According to rev-vdW-DF2, the band of the antisymmetric Hf-Cl stretch of Cl bonded to Hf (one mode per cell) at the reacting site before the step O-HfCl3* + H2Se → O-HfCl2(SeH)* + HCl (earlier: HfCl4 binds at O-H and loses Cl as HCl) on α-cristobalite SiO2(101) with 4.9 single silanols per nm² (1.6 nm² cell) (remark: such values missed their lab check in r2SCAN+rVV10; less sure, as it couples to atoms that were held) has a wave number (harmonic) of 347 1/cm. At the r²SCAN+rVV10 level, the band of the antisymmetric deformation of CH3 bonded to Si (2 modes per cell) at the reacting site after the step SiH3CH3(g) → SiH3* + CH3* (at the two atoms of one dimer (bare Si and bare Si)) on otherwise H-terminated Si(001)-2×1 (2.4 nm² cell) (remark: the product may have lower forms) shows a harmonic freq. (intensity-weighted avg.) of 1435 1/cm and a harmonic wavenumber with deuterium substituted for hydrogen of 1036 1/cm.